Calculated properties

Ba$_{8}$ZnHg$_{3}$As$_{2}$P$_{6}$ [P1] | N12 (remark: doubtful: it includes the strain energy of another functional's geometry) | energy relative to the composition-weighted average of Ba$_{4}$Hg$_{2}$AsP$_{3}$ and Ba$_{4}$Zn$_{2}$AsP$_{3}$ in their P1 forms 3.149 meV atom⁻¹